Simulation summary

Ti6GaSi (space group P-6m2), neutral Ti vacancy (site 2 of 2), 24-atom cell, from the pure elements by PBEsol => defect formation energy 1.80 eV
LiNi2P2 (space group I4/mmm), neutral Ni vacancy, 25-atom cell, from the pure elements by r²SCAN+rVV10 => defect formation energy 1.29 eV
FeOBr (space group P2/c), neutral Br vacancy, 24-atom cell, from the pure elements by optB88-vdW (remark: doubtful: it includes the strain energy of another functional's geometry) => defect formation energy 2.36 eV
Ni6InSb (space group P4/mmm), neutral Ni vacancy (next to 8 Ni and 4 Sb), 32-atom cell, from the pure elements by SevenNet-0 (machine-learned potential) => defect formation energy 0.40 eV
Sb4SeTe5 (space group Cm), neutral Se-on-Te antisite (site 3 of 5), 30-atom cell, from the pure elements by SOGGA (remark: doubtful: it includes the strain energy of another functional's geometry) => defect formation energy -0.17 eV
Ir2RhGa6 (space group P-3m1, no. 164), neutral missing Ir atom, 36-site supercell, all Δμ = 0 relative to the elemental phases by MACE-MPA-0 (machine-learned potential) => defect formation energy 1.15 eV
MgIn2Ga9 (space group P4/mmm), neutral In vacancy, 24-atom cell, from the pure elements by PET-OMAD-S (machine-learned potential) => defect formation energy 0.27 eV
KZnB3O6 (space group P-1, no. 2), neutral Zn self-interstitial, 44-site supercell, all Δμ = 0 relative to the elemental phases by r²SCAN-L (remark: doubtful: it includes the strain energy of another functional's geometry) => defect formation energy 2.06 eV
Zr3PbO8 (space group I-42m, no. 121), neutral missing O atom (4-fold site), 24-site supercell, all Δμ = 0 relative to the elemental phases by PBEsol => defect formation energy 1.68 eV
BaLaTe2 (space group P63/mmc, no. 194), neutral missing Te atom, 32-site supercell, all Δμ = 0 relative to the elemental phases by HSE06 (remark: doubtful: it includes the strain energy of another functional's geometry) => defect formation energy 4.46 eV
ordered Sn1.5GeSi0.5N4 (space group R3m, no. 160), neutral missing N atom (site 3 of 4), 56-site supercell, all Δμ = 0 relative to the elemental phases by GAM (remark: doubtful: it includes the strain energy of another functional's geometry) => defect formation energy 1.16 eV
NaZnSO4F (space group C2/c, no. 15), neutral missing O atom (site 2 of 2), 32-site supercell, all Δμ = 0 relative to the elemental phases by LDA (remark: doubtful: it includes the strain energy of another functional's geometry) => defect formation energy 3.11 eV
Ni5AlAs (space group P4/mmm), neutral Al vacancy, 28-atom cell, from the pure elements by PET-OMat-S (machine-learned potential) => defect formation energy 3.91 eV
Cr2TiHf2N5 (space group R-3m, no. 166), neutral antisite Cr on the Ti sublattice, 40-site supercell, all Δμ = 0 relative to the elemental phases by r²SCAN => defect formation energy 2.64 eV
Zr3N2S (space group P63/mmc, no. 194), neutral missing S atom, 48-site supercell, all Δμ = 0 relative to the elemental phases by r²SCAN+rVV10 => defect formation energy 4.37 eV
ZnAl4O7 (space group C2/c, no. 15), neutral missing Al atom (site 2 of 2), 48-site supercell, all Δμ = 0 relative to the elemental phases by r²SCAN => defect formation energy 13.06 eV